DFT (r2SCAN) gives MoBe3 [R-3m] a net magnetization of 0.0 μ_B/atom.
an optimally tuned hybrid (PBE-based, with a spin-orbit correction) gives KTl3Br4 [Pm-3m] an excess of the minimum direct energy gap over E_g as predicted by the optimally tuned hybrid of 0.00 eV.
DFT (r2SCAN) predicts that Mg7Ag [C2/m] has a volumetric mass density of 2.73 g/cc, an energy above the lowest-energy combination of other phases of 48 meV per atom, an atomization energy per atom of 1.88 eV/atom and an electronic DOS g(E_F) of 0.34 per eV per atom.
DFT (r2SCAN) gives ordered W0.5Mo0.5CrRh3 [Amm2] a volumetric mass density of 11.96 g/cc, an atomization energy per atom of 5.51 eV/atom and an electronic DOS g(E_F) of 0.692 per eV per atom.